Q: What does HSE06 on r²SCAN geometries give for an O atom (bonded to 3 In and 1 Ga; 3.14 Å from the defect) at two interstitial H from a split H2 (charge 0; as one H on metal and a hydroxyl; the metals nearest to either H are In at 1.8 Å, Ga at 2.6 Å, In at 2.7 Å, In at 2.7 Å and In at 2.8 Å) in amorphous indium gallium oxide with an atomic In:Ga ratio of 2:1 (remark: such values missed their lab check; a learned potential made the glass)?
A: The ¹⁷O quadrupole coupling constant (C_Q) is -2.17 MHz.

Q: What does PBEsol on HSE06 geometries give for an O vacancy with added 2 F (charge 0; 1.3 Å into the amorphous InGaZn4O7 from the interface; nearest its centre are F at 0.9 Å, F at 1.5 Å and Zn at 1.8 Å) in a stack of a-HfO2 on a-InGaZn4O7 (remark: atoms' shifts narrowly missed their lab check; one small model of the interface)?
A: The defect-induced initial-state ΔE_B(Zn 2p) for one atom at a distance of 1.8 Å from the defect center is 0.04 eV, the defect-induced initial-state ΔE_B(In 3d) for one atom at a distance of 2.1 Å from the defect center is -0.05 eV, the defect-induced initial-state ΔE_B(Zn 2p) for one atom at a distance of 2.5 Å from the defect center is 0.37 eV, the initial-state contribution to the defect-induced O 1s binding-energy shift ΔE_B of an individual atom 3.0 Å from the defect center (algebraically lower of 2 distinct shifts at that distance) is -0.39 eV, the defect-induced O 1s XPS binding energy shift in the initial-state approximation for the one atom of the higher-valued of 2 types located 3.0 Å from the center of the defect is 0.12 eV and the defect-induced initial-state ΔE_B(Hf 4f) for one atom at a distance of 3.0 Å from the defect center is -0.06 eV.